First-principles data

compound & symmetry & functional & remark & result \\
\hline
monoclinic C$_{15}$H$_{11}$N$_3$O$_4$S & P2$_1$, #4 & r2SCAN+rVV10 & - & E$_f$ -0.11 eV per atom \\
cubic AgCu$_4$Sb & F-43m, #216 & DFT (r2SCAN) & - & ε″ (interband, 3 eV) 15; ε″ (interband, 5 eV) 7.0 \\
orthorhombic Nd$_2$O$_6$Te & P2$_1$2$_1$2$_1$, #19 & hybrid DFT (HSE06) & 4f levels left out & computed E$_{gap}$ 5.05 eV \\
monoclinic NiC$_4$O$_4$·4H$_2$O & C2/c, #15 & r2SCAN+U+rVV10 & - & average Bader charge of Ni 1.43 e; average Bader charge of H 0.63 e; average Bader charge of C 0.87 e; average Bader charge of O -1.25 e \\
MgCdSe2 & R3m & r2SCAN+rVV10 shifted to the HSE06 gap & - & computed offset of the absorption onset above the band gap 0.04 eV; photon energy at which the direct absorption coefficient reaches 10 μm⁻¹ 3.49 eV; α$_{direct}$ at λ = 589 nm 0.00 per μm; theoretical maximum power conversion efficiency of a 0.5 μm thick solar cell from direct absorption 14.9 % \\
hexagonal C$_2$GeHf$_3$ & P6$_3$/mmc, #194 & DFT (r2SCAN) & - & average Bader charge of Hf 1.84 e; average Bader charge of Ge -1.18 e; average Bader charge of C -2.17 e \\
monoclinic As$_2$Na$_2$Se$_5$ & C2/m, #12 & r2SCAN+rVV10 shifted to the HSE06 gap & - & n$_b$(589 nm) 0.97; principal refractive index at 589 nm (axis inclined 9° to c) 3.06; 589 nm index of refraction with vibration direction approximately normal to (100) 4.99 \\
monoclinic AsNi$_5$ & C2/m, #12 & DFT (r2SCAN) & - & shear modulus 64.1 GPa; Young's modulus 174 GPa; ν 0.35; mass per unit volume 9.31 g/cm³; B 195 GPa; A^U 1.2 \\